Simulation summary

GGA-PBEsol gives La3Ni2S6 (space group I4/mmm) a lowest optical-branch frequency at the BZ center (negative for an imaginary mode) of 50.00 1/cm.
BEEF-vdW gives RuNiAg2Al6 (space group Amm2) a DOS within ~0.2 eV of E_F of 0.339 states/eV per atom.
SG4 gives Ti2AlO5 (space group Cmcm) a theoretical E_g of 0.00 eV.
r2SCAN+D3(BJ) gives ordered Hf0.75Ti0.25Se2 (space group R-3m) a bulk modulus B of 35 GPa.
DFT-LDA gives C12H12Sb2S2 (space group P-1) (P = 3 GPa) a theoretical E_g of 1.03 eV.
r²SCAN gives Ge2Sb2Te3S2 (space group Cm) a cell volume per atom of 29.4 Å³/atom.
r²SCAN gives CaZrSeO6 (space group P312) (remark: doubtful) a hole conductivity effective mass (directional harmonic mean) of 5.713 mₑ.
BEEF-vdW gives Ag2CdPbO4 (space group P2/m) a DOS within ~0.2 eV of E_F of 0.196 states/eV per atom.